Calculated properties

When YAgTe2 (space group P-421m) is calculated with r2SCAN+rVV10, the κL along the highest-κ direction at 300 K (r2SCAN, BTE) is 1.14 W/mK.
When the (210) surface of rubidium azide (RbN3) (space group P4/mmm) is calculated with r²SCAN, the surface energy is 0.20 J/m2.
We ran r²SCAN on Sc2Mo (space group C2/m) and found that its formation enthalpy is 0.16 eV/atom.
We ran r²SCAN on D03 Ta3W (space group Fm-3m) and found that its modulus of elasticity in shear is 74 GPa and its Young's modulus of elasticity is 200 GPa.
When ordered Ge0.1875Si0.8125(1-22) surface (space group P1) is calculated with r²SCAN (remark: may be polar), the surface energy is 1.58 J/m2.
When α-tin(II) sulfide (space group Pnma) (carriers: holes, per-atom: 0.1) is calculated with r²SCAN, the r2SCAN Tc for p-type doping of 0.1 holes per atom is 12.7 K, the r2SCAN superconducting transition temperature from anisotropic theory with 0.1 holes per atom is 14.1 K, the r2SCAN electron-phonon coupling constant λ at a doping of 0.1 holes per atom is 1.26 and the r2SCAN logarithmically averaged phonon energy ħω_log at a doping of 0.1 holes per atom is 11.0 meV.
When the (010) surface of silicon monoselenide (SiSe) (space group Cmc21) is calculated with r²SCAN, the valence band maximum below the vacuum level is 4.92 eV.
When In3AsS3 (space group R3m) is calculated with r2SCAN+rVV10, the calculated bandgap energy is 0.21 eV.
We ran r²SCAN on TmPt7Sn2 (space group I4/mmm) and found that its modulus of elasticity in shear is 53 GPa and its Young's modulus of elasticity is 146 GPa.
We ran HSE06 on CdGe2I6 (space group P-31m) and found that its assured valence-band density of states effective mass at the HSE06 level is 0.81 mₑ and its average in-plane hole effective mass (HSE06) is 1.031 mₑ.
When Sr3MoN4 (space group C2/c) is calculated with r²SCAN, the r2SCAN-calculated ε_inf is 4.83.
We ran GGA-PBEsol on MgPd7Au4 (space group P-1) and found that its bulk modulus B0 is 178 GPa.
When ZnGaPS (space group R3m) is calculated with r²SCAN (remark: without LO-TO splitting), the top zone-centre optical mode is 375 cm⁻¹.
We ran HSE06 on K2Cu2ThS4 (space group C2/m) and found that its formation enthalpy is -1.40 eV/atom.
We ran r2SCAN+rVV10 on Li2Sr3Nb4O13 (space group I4/mmm) and found that its atomic volume is 12.3 Å³ per atom.
We ran Boltzmann equation in r2SCAN+rVV10 on InSbTe2 (space group R3m) (remark: without scattering by electrons) and found that its κL,max/κL,min at 300 K (r2SCAN, BTE) is 1.99, its lowest principal lattice thermal conductivity at 300 K from the phonon Boltzmann equation with r2SCAN force constants is 0.39 W/mK and its average lattice thermal conductivity at 300 K (r2SCAN+rVV10) is 0.60 W/mK.